First-principles data

| formula | case | method | remark | energy of the transition state with respect to the separated reactants [eV] | activation barrier from the adsorbed state [eV] | shift of the transition-state energy by the inhibitor, inhibited less uninhibited surface, each at its best site [eV] | final-state energy with products adsorbed, relative to reactants at infinite separation [eV] | reaction energy from the separated reactants to the separated products [eV] |
|---|---|---|---|---|---|---|---|---|
| amorphous HfO2 with 6.7 OH per nm² | reaction O-H* + ZrCl4 → O-ZrCl3* + HCl at a full inhibitor layer of aniline (bound by aniline + OH* → C6H6N* + H2O; 4.2 per nm²), 1.19 nm² cell | r2SCAN+rVV10 | not checked against measurements; one patch of a glass that a learned potential made | 0.56 | 1.21 | 2.24 | -0.65 | -0.38 |